{"compound": "In2Sc4N", "space_group": "I4/mmm, No. 139", "method": "r2SCAN+rVV10", "mean density of states in a window of roughly ±0.2 eV centred on EF [states/eV per atom]": 0.601}